InGaZnO4 quenched into the amorphous state at 270 K ps⁻¹, O atom (neighbours Ga at 1.80 Å (which has 4 O), Ga at 1.88 Å (5 O), In at 2.05 Å (6 O)), defect-free, quenched sample 4, 1 eV broadening, energy scale calibrated to ZnO's measured peak by LAK with a full core hole on r²SCAN geometries (remark: not checked against measurements; a learned potential made the glass) => maximum cross-section σ_max of the 1st of 4 O K-edge absorption peaks 1.13 Mb, O K-edge XAS peak cross-section (peak 2 of 4) 0.68 Mb, absolute height of the 3rd of 4 oxygen K-edge absorption peaks 0.40 Mb, maximum cross-section of the 4th of 4 peaks in the O K-edge absorption spectrum 0.41 Mb